## ethanethiol adsorbed on clean TaC(100), adsorbed as the whole molecule, 0.78 per square nanometre
rev-vdW-DF2 results
shortest bond from adsorbate S to surface Ta: 2.69 Å